DFT results

Task: estimate the PET-OMat-S (machine-learned potential) result for CrFePt6 (P4/mmm) (1 + 1 superlattice).
Answer: formation energy per atom -0.2 eV per atom

Task: estimate the PET-OMat-S (machine-learned potential) result for W8CoNi (No. 85) (2 + 2 superlattice).
Answer: V/N 15 Å3/atom

Q: What does DFT (r2SCAN) give for TiRh4ZnCdAl (P4/mmm) (1 + 1 superlattice)?
A: The mass per unit volume is 9.601 g cm⁻³, the mean nearest-neighbour (NN) spacing is 2.639 Å, the unit-cell parameter a is 4.309 Å, the c-axis lattice parameter is 6.189 Å, the mean nearest-neighbour (NN) distance of zinc for a coordination number of 8 is 2.625 Å and the mean nearest-neighbour (NN) distance of cadmium for a coordination number of 8 is 2.681 Å.

Task: estimate the EAM (force field) result for Co8FeAg (No. 13) (2 + 2 superlattice).
Answer: V/N 12 Å3/atom

Measurements on MnPd2Ge (Fm-3m) find a saturation moment per atom of 0.8 μB.
Task: estimate the DFT (PBEsol) result for MnPd2Ge (No. 63).
Answer: net magnetization 1.0 μB per atom

Task: estimate the rVV10 result for CuAuS2F2 (No. 10) (1 + 1 superlattice).
Answer: V/N 18 Å3/atom

Q: What does TASK give for FeCo4 (No. 87)?
A: The density of states within about 0.4 eV of the Fermi energy is 0.753 states/eV per atom, the spin polarisation in the vicinity of the Fermi level is -70.54 % and the largest single-site spin moment (m_max) is 2.863 Bohr magnetons.

Task: estimate the DFT (PBEsol) result for MoWPt2Pd2 (No. 25) (1 + 1 superlattice).
Answer: density of states within about 0.4 eV of the Fermi energy 0.573 states/eV per atom

Task: estimate the hybrid DFT (HSE06) result for zincblende cobalt mononitride (remark: doubtful: it includes the strain energy of another functional's geometry).
Answer: formation energy per atom 0.6 eV per atom

Q: What does DFT (PBEsol) give for In2BrCl (Pmmn) (4 + 4 superlattice)?
A: The V/N is 33 Å3/atom.

Q: What does DFT (r2SCAN) give for Ru2CoNi2Al3 (No. 160)?
A: The net magnetization is 0.4 μB per atom.

Task: estimate the MACE-MPA-0 (machine-learned potential) result for Y2Pt2NiPdIn2 (No. 156) (1 + 1 superlattice).
Answer: elastic-constant Debye temperature T_D 237.2 K

Q: What does DFT (PBEsol) give for BaNi3 (No. 166)?
A: The density of states within about 0.4 eV of the Fermi energy is 1.177 states/eV per atom.

Q: What does SCAN+rVV10 give for Ir2Ni4Al2C (P4/mmm)?
A: The V/N is 11 Å3/atom.

Task: estimate the DFT (r2SCAN) result for Hf4Cr2ZnCd (Pmmm) (2 + 2 superlattice).
Answer: mass per unit volume 11.47 g cm⁻³, mean nearest-neighbour (NN) spacing 2.799 Å, unit-cell parameter a 3.272 Å, unit-cell edge length b 6.748 Å, c-axis lattice parameter 13.06 Å and mean nearest-neighbour (NN) distance of zinc for a coordination number of 14 3.091 Å

Task: estimate the SG4 result for Cs2PdBiSb (No. 12) (2 + 2 superlattice).
Answer: orientationally averaged effective hole mass (harmonic average) 0.954 m₀

Task: estimate the DFT (PBEsol) result for La4Se3S3 (No. 2) (2 + 2 superlattice).
Answer: median of the optical transition energies 4.730 eV

Task: estimate the DFT (r2SCAN) result for NbMoWAl (No. 123) (2 + 2 superlattice).
Answer: density of states within about 0.4 eV of the Fermi energy 0.758 states/eV per atom

Q: What does PET-MAD-S 1.6 (machine-learned potential) give for Rb2CuAuC4 (No. 123) (1 + 1 superlattice)?
A: The single-crystal elastic constant C44 is 0.89 GPa and the Poisson's ratio (Hill) is 0.299.

Experiment gives SmCoSi (P4/nmm) a = 4.01, c = 6.776 Å (PbFCl type).
Q: What does DFT (PBEsol) give for SmCoSi (No. 129)?
A: The unit-cell parameter a is 3.875 Å, the c-axis lattice parameter is 7.068 Å, the mass per unit volume is 7.428 g cm⁻³, the mean nearest-neighbour (NN) spacing is 2.510 Å and the mean nearest-neighbour (NN) distance of silicon for a coordination number of 4 is 2.273 Å.

As measured, Ni3Sb (δ, Pmmn) has a formation enthalpy of -75.3 kJ/mol.
Q: What does RPA@r2SCAN give for Ni3Sb (Pm-3m)?
A: The formation energy per atom is -0.1 eV per atom.

Experiment gives VB2 (P6/mmm) a formation enthalpy of -203.9 kJ/mol (hexagonal).
Task: estimate the RPA@r2SCAN result for AlB2-type vanadium diboride.
Answer: formation energy per atom -0.7 eV per atom

Q: What does DFT (r2SCAN) give for In3GaTeSeS2 (No. 6) (3 + 3 superlattice) (remark: doubtful: it includes the strain energy of another functional's geometry)?
A: The formation energy per atom is -0.6 eV per atom.

Task: estimate the PET-OMat-S (machine-learned potential) result for Sc3InSe3S3 (R3) (1 + 1 superlattice).
Answer: single-crystal elastic constant C44 29.88 GPa, highest zone-center phonon frequency of the computed cell 293.6 1/cm, Poisson's ratio (Hill) 0.327, aggregate compressional wave velocity V_P 5.034 km/s, transverse acoustic velocity v_T in polycrystalline form 2.551 km/s and elastic-constant Debye temperature T_D 297.6 K

Task: estimate the DFT (r2SCAN) result for ScGaN2 (No. 26).
Answer: V/N 13 Å3/atom

Q: What does DFT (PBEsol) give for scheelite-type calcium selenate?
A: The electron effective mass m* is 0.54 m₀.

Q: What does TASK give for Ca2Mg4Se3S3 (No. 13) (2 + 2 superlattice)?
A: The orientationally averaged effective hole mass (harmonic average) is 0.593 m₀.

Q: What does DFT (PBEsol) give for Cr2Ga (I4/mmm)?
A: The single-crystal elastic constant C44 is 101.3 GPa, the highest zone-center phonon frequency of the computed cell is 367.3 1/cm, the Poisson's ratio (Hill) is 0.285, the aggregate compressional wave velocity V_P is 6.650 km/s, the transverse acoustic velocity v_T in polycrystalline form is 3.648 km/s and the elastic-constant Debye temperature T_D is 527.6 K.

Q: What does DFT (PBEsol) give for WNbSe2S2 (No. 187) (2 + 2 superlattice)?
A: The density of states within about 0.4 eV of the Fermi energy is 0.471 states/eV per atom.

Task: estimate the PBEsol+DMFT result for CrFe2Co (No. 119).
Answer: largest long-lived d-shell local moment in the paramagnetic state 0.709 Bohr magnetons, max. instantaneous d moment 2.031 Bohr magnetons and quasiparticle mass enhancement 1.759

Task: estimate the MACE-MPA-0 (machine-learned potential) result for Mn2Co2SiGe (No. 187) (1 + 1 superlattice).
Answer: elastic-constant Debye temperature T_D 443.1 K

Q: What does PET-OMat-S (machine-learned potential) give for LaAgCdP2 (P3m1)?
A: The single-crystal elastic constant C44 is 24.93 GPa, the Poisson's ratio (Hill) is 0.290, the aggregate compressional wave velocity V_P is 4.369 km/s, the transverse acoustic velocity v_T in polycrystalline form is 2.375 km/s and the elastic-constant Debye temperature T_D is 278.5 K.